Computed values

LDA predicts that perovskite BaTiO3 with 1 Ca substituting for Ti and 1 O vacancy per 8 formula units (most stable configuration found, stress-free, Pm symmetry, pseudocubic setting (a ≤ b ≤ c)) (remark: not checked against measurements; functionals give different space groups; the cell is polar, so this may be a frozen ferroelectric's response; includes local shifts around the defects) has an ionic polarisation using formal charges of 18.1 μC/cm2.
r²SCAN+rVV10 predicts that a rutile TiO2 supercell (16 formula units) with 1 La and 1 V substituting for Ti atoms (lowest-energy configuration found, relaxed to zero stress, space group P1, parent rutile axes with a ≤ b) (remark: not checked against measurements; the rutile cell is partly reconstructed; the rutile cell can't hold a distortion that may lower it; the cell is polar, so this may be a frozen ferroelectric's response; undoped rutile TiO2 comes out much too soft; includes local shifts around the defects) has an ionic polarisation using formal charges of 6.2 μC/cm2.
r²SCAN+rVV10 predicts that perovskite SrZrO3 with 1 N for O and 1 F for O in 8 formula units (lowest arrangement found, stress-free, space group P1, pseudocubic axes a ≤ b ≤ c) (remark: not checked against measurements; the cell is polar, so this may be a frozen ferroelectric's response; includes local shifts around the defects) has an ionic polarisation using formal charges of 1.5 μC/cm2.
r²SCAN+rVV10 predicts that perovskite SrTiO3:Ba (4 Ba_Sr per 8 f.u.) (one quasi-random cell, (111) film clamped to the lattice of SrRuO3, space group Cc, pseudocubic axes a ≤ b ≤ c) (remark: not checked against measurements; for one orientation of the dopants; the cell is polar, so this may be a frozen ferroelectric's response; omits the quantum motion that keeps real SrTiO3 non-polar; includes local shifts around the defects) has an ionic polarisation using formal charges of 15.6 μC/cm2.
PBEsol predicts that the 8-formula-unit BaTiO3 perovskite supercell with 1 Zn substituted for Ti and 2 La for Ba (lowest-energy configuration found, zero stress, space group Cm, pseudocubic axes with a ≤ b ≤ c) (remark: not checked against measurements; the cell is polar, so this may be a frozen ferroelectric's response; includes local shifts around the defects) has an ionic polarisation using formal charges of 21.2 μC/cm2.
PBEsol gives perovskite CaTiO3 with 1 Zn for Ti and 1 O vacancy in 8 formula units (lowest arrangement found, stress-free, space group P1, pseudocubic axes a ≤ b ≤ c) (remark: not checked against measurements; the cell is polar, so this may be a frozen ferroelectric's response; includes local shifts around the defects) an ionic polarisation using formal charges of 7.3 μC/cm2.